DFT results

AsCa$_{2}$Mg$_{2}$PSb$_{2}$Sr$_{2}$ [Cm, #8] by HISS -> atomic volume 28.7 Å^3/atom